| crystal | symmetry | theory | remark | density of states within about 0.4 eV of the Fermi level [states/eV per atom] |
|---|---|---|---|---|
| L12 YPt3 | Pm-3m | PBE | doubtful | 0.609 |